Computed values

| compound | space group | system | theory | remark | result |
|---|---|---|---|---|---|
| Au2InBi | P-6m2 | - | DFT-PBEsol | - | density of states N(E) averaged over approximately EF ± 0.4 eV 0.376 states/eV per atom |
| SrNi₂Zn₃ | P6/mmm | - | hybrid DFT (HSE06) | - | density of states N(E) averaged over approximately EF ± 0.4 eV 0.391 states/eV per atom |
| MgLa₂Cu₄Si₃ | P4̄m2 | - | hybrid DFT (HSE06) | - | density of states N(E) averaged over approximately EF ± 0.4 eV 0.345 states/eV per atom |
| Nb₂VSi₂ | P4/mbm | neutral vacancy on the Si sublattice (v(Si)), calculated in a cell of 30 atoms | hybrid DFT (HSE06) | - | density of states N(E) averaged over approximately EF ± 0.4 eV 0.424 states/eV per atom |
| Ti₂AlSn | P4/mmm | Hf replacing Ti (HfTi), 1 of 16 replaced | DFT (LDA) | - | density of states N(E) averaged over approximately EF ± 0.4 eV 0.786 states/eV per atom |
| SRO (SrRuO₃) | C222₁ | neutral vacancy on the Sr sublattice (VSr) (5-fold site), calculated in a cell of 40 atoms | DFT-PBEsol | - | density of states N(E) averaged over approximately EF ± 0.4 eV 0.593 states/eV per atom |
| YPtAs | P6₃/mmc | Ca replacing Y (CaY) (site 2 of 2), x_Ca = 25% | DFT (r2SCAN) | - | density of states N(E) averaged over approximately EF ± 0.4 eV 0.264 states/eV per atom |
| ZrNiAuAl | P6̄m2 | neutral Au-on-Al antisite defect (AuAl), calculated in a cell of 32 atoms | r2SCAN+SOC | - | density of states N(E) averaged over approximately EF ± 0.4 eV 0.453 states/eV per atom |
| YRh₂Ga₂ | Cmme | Sn replacing Ga (SnGa) (4-fold site), 1 of 12 replaced | HSE03 | - | density of states N(E) averaged over approximately EF ± 0.4 eV 0.415 states/eV per atom |
| HfZr₂NbN₄ | P4/mmm | Bi replacing Zr (BiZr), 1 of 8 replaced | hybrid DFT (HSE06) | - | density of states N(E) averaged over approximately EF ± 0.4 eV 0.278 states/eV per atom |
| TiCoGe₂ | P4/nmm | - | DFT-PBEsol | - | density of states N(E) averaged over approximately EF ± 0.4 eV 0.620 states/eV per atom |
| Nb5WC3 | P3m1 | Ta substituting for W, 1 in 4 | DFT (r2SCAN) | - | density of states N(E) averaged over approximately EF ± 0.4 eV 0.390 states/eV per atom |
| CsCl-type CoSi | Pm-3m | Zn substituting for Si, 1 in 16 | OFR2 | - | density of states N(E) averaged over approximately EF ± 0.4 eV 0.526 states/eV per atom; spin polarisation of the electronic states near the Fermi level -49.57 %; total spin magnetic moment of the cell 12.38 μB; highest spin magnetic moment among all atomic sites 0.772 μB |
| La₅PdCu₂ | Fmmm | neutral vacancy on the Pd sublattice (VPd), calculated in a cell of 32 atoms | hybrid DFT (HSE06) | - | density of states N(E) averaged over approximately EF ± 0.4 eV 0.986 states/eV per atom |
| copper(II) molybdate-III | - | H replacing O (HO) (next to 1 Cu and 2 Mo), x_H = 6.25% | DFT-PBEsol | not the ground state; doubtful: the moment doesn't fit the electron count, so bands are partly filled on this k-mesh | density of states N(E) averaged over approximately EF ± 0.4 eV 0.287 states/eV per atom; spin polarisation of the electronic states near the Fermi level -34.06 %; total spin magnetic moment of the cell 2.764 μB; highest spin magnetic moment among all atomic sites 0.495 μB |
| ordered Ba₀.₅Sr₀.₅ | P6₃/mmc | La replacing Ba (LaBa), 1 of 18 replaced | DFT-PBEsol | - | density of states N(E) averaged over approximately EF ± 0.4 eV 1.550 states/eV per atom |